Simulation summary

## ScWB4 (space group Pbam)
r2SCAN results
calculated direct gap Eg^dir: 0.41 eV